Simulation summary

According to r2SCAN, PbFCl-type NdSeF (101) (terminated by Nd over F, from the bulk band edges) (remark: 4f levels left out) has a CBM depth below vacuum of 3.55 eV.
At the HSE06 level, B on N's site in β-Si3N4 (P63/m) (site 2c at 1/3 2/3 0.25) shows a transition level ε(+1/+2) measured from the VBM of 0.23 eV, a transition level ε(+1/+2) measured down from the CBM of 5.54 eV, a transition level ε(0/+1) measured from the VBM of 0.82 eV, a transition level ε(0/+1) measured down from the CBM of 4.95 eV, a transition level ε(-1/0) measured from the VBM of 3.73 eV and a transition level ε(-1/0) measured down from the CBM of 2.04 eV.
At the r2SCAN with HSE06 band edges level, Ca-site Tm (Tm_Ca) in Ca4Ta2O9 (P21/c, No. 14) (crystallographic site 2d, (x, y, z) = (0.5, 0, 0.5)) (remark: further charges may be stable) shows a zero-phonon line energy E_ZPL for capture of a hole by the defect with charge 0 of 5.05 eV, a Franck–Condon shift for hole capture at charge 0 of 0.79 eV, a mean phonon energy Eph for capture of a hole by the 0 charge state of 81 meV, a S (Huang–Rhys, lower bound) for h⁺ capture at q = 0 of 9.8, a classical barrier for nonradiative hole capture in charge state 0 of 5.75 eV and a photoluminescence peak energy for radiative recombination of a valence-band hole with the defect in charge state 0 of 4.26 eV.
According to r2SCAN+rVV10 with HSE06 band edges, a Cd vacancy (V_Cd) in CdZnSe2 (P-4m2, No. 115) (remark: further charges may be stable) has a PL band width W(300 K) for electron capture by the -1 state of 0.36 eV.
At the r2SCAN with HSE06 band edges level, the H interstitial (H_i) in AlWO4 (C2/m, No. 12) (at the chemical potential limit most favorable to the defect) (remark: further charges may be stable) shows a charge-state +1 formation energy (EF at the VB maximum) of -0.60 eV and a charge-state 0 formation energy (EF at the VB maximum) of 0.99 eV.
At the r2SCAN with HSE06 band edges level, O-site N (N_O) in CaH2P2O7 (calcium acid pyrophosphate) (C2/c, No. 15) (crystallographic site 4e, x/a = 0, y/b = 0.53, z/c = 0.25) shows a zero-phonon line (ZPL) for electron capture at q = 0 of 4.98 eV, a reorganisation energy λ for electron capture by a centre of charge 0 of 1.73 eV, a mean energy of the phonons coupled to electron capture by a center of charge 0 of 106 meV, a Huang–Rhys factor (lower bound) for electron capture in the 0 charge state of 16.3, a classical NMP barrier (e⁻ capture, initial charge state 0) of 1.52 eV and an emission peak energy for radiative electron capture in charge state 0 of 3.24 eV.
At the r2SCAN level, Ga on Hf's site next to Ga on Hf's site in HfZrO4 (Pc) (an ordered alloy) shows a pair binding energy (Ga_Hf⁻¹ + Ga_Hf⁻¹ ⇌ (Ga_Hf–Ga_Hf)⁻², > 0 is attractive) of 0.00 eV.
According to r2SCAN with HSE06 band edges, Al-site Mg (Mg_Al) in Al2Ge2O7 (C2/c, No. 15) has a N_unpaired (q = +3) of 0.00, a N_unpaired (q = +2) of 1, a N_unpaired (q = +1) of 0.00, a N_unpaired (q = 0) of 1 and a N_unpaired (q = -1) of 0.00.
At the r2SCAN+rVV10 level, TaMoS4 (Cm, No. 8) shows a V/N of 18.7 A^3/atom.
At the r2SCAN level, Sr2MgN2 (101) (Ibam, No. 72) (terminated by Sr over N, from the bulk band edges) shows a valence band maximum below the vacuum level of 2.33 eV.
According to r2SCAN, LaNiSb2 (001) (P4/nmm, No. 129) (terminated by La over Sb) has a work function of 2.16 eV.
At the r2SCAN level, a disordered solid solution of Lu2Ru1.25Ti0.75O7 (Fd-3m, No. 227) shows an energy of mixing of 9.3 meV per atom, an interaction parameter Ω of 0.219 eV per shared site, a density of 8.21 g/cm3 and an excess volume relative to Vegard's law of 0.1 %.